Crystal	Symmetry	Case	Theory	Remark	Result
wurtzite GaN	No. 186	chlorine interstitial defect, defects of charge +1 at 1×10²⁰ cm⁻³, no scattering by free electrons or holes, mean over crystal directions	HSE06 (partly with r²SCAN force constants) + T-matrix and Boltzmann transport	the same calculation in r2SCAN missed its lab check on dopants that give free carriers; the defect's scattering is probably a little low; rough, as a distortion around the defect is nearly unstable	lattice thermal conductivity at 300 K (free paths limited by boundaries to 20 nm) 15.2 W/(m K); lattice thermal conductivity at 300 K (free paths limited by boundaries to 100 nm) 30.0 W/(m K); lattice thermal conductivity at 300 K (free paths limited by boundaries to 1000 nm) 45.1 W/(m K)
RuAl	Pm-3m	randomly placed Ti atoms on Al sites, 2.8 per 100 lattice sites, or 6% of the Al sites, atoms at rest, averaged over directions	PBEsol + Kubo-Greenwood	-	residual resistivity 9.3 μΩ cm; residual resistivity per defect concentration 3.3 μΩ cm per % of sites
a 3-atom Zn cluster on α-cristobalite SiO2(101) with 4.9 F per nm²	-	lowest form found, unreacted with the surface	r²SCAN+rVV10	this method missed its lab check; the flat form isn't level	binding energy per atom against isolated adatoms (positive if bound) 0.13 eV; energy to detach one atom as an isolated adatom 0.31 eV; energy per atom relative to the bulk metal 1.42 eV; binding energy per atom against free atoms (positive if bound) 0.27 eV
Zn2SnO4 (P4122), with 6.25% of Zn replaced by Si (1.5 × 10^21 cm^-3)	-	neutral dopants periodically arranged on sites of symmetry 2 with 4-fold oxygen coordination, undoped lattice constants from r2SCAN, SOC omitted	DFT (r2SCAN)	not checked against measurements; another form is close in energy, and other methods may prefer it	dopant scattering potential for electrons (rms matrix element times cell volume, between states 0.81 Å⁻¹ apart and 1.69 eV from the band edge) 4 eV Å³
TiSi2	Cmcm	S trapped at a vacancy of Si, the lowest of the inequivalent Si sites, S next to 8 Si and 4 Ti	DFT (r2SCAN)	-	Bader charge of S -1.09 e; Bader volume of S 17.6 Å³
reaction Mo((CH3)3CN)2(N(CH3)2)2* → Mo((CH3)3CN)2(N(CH3)2)* + N(CH3)2* on Si-terminated tetragonal MoSi2(112) precovered with 2.4 N(CH3)2 per nm²	-	in-plane cell area 1.65 nm²	rev-vdW-DF2	this method missed its lab check on clean surfaces' barriers; the surface itself rearranges; the layer rearranges into a higher form than its reference, and a lower one may exist	activation barrier from the adsorbed reactant 0.91 eV; energy of the transition state relative to the gas-phase reactant -1.27 eV
reaction AlH(dmap)* → AlH* + dmap* on Al-terminated Ni2Al3(10-11)	-	dmap: 1-dimethylamino-2-propoxide	rev-vdW-DF2	this method missed its lab check; DFT didn't follow the whole path	activation barrier from the adsorbed reactant 0.99 eV
complex of SnH2(CH3)2 with AlH2(CH3) formed when SnH(CH3)3 and AlH3 exchange ligands in the gas phase	-	2S+1 = 1	ωB97X-D3(BJ)	-	Al-C distance (bond that the reaction forms) 1.96 Å; Al-C Mayer bond order (bond that the reaction forms) 1.06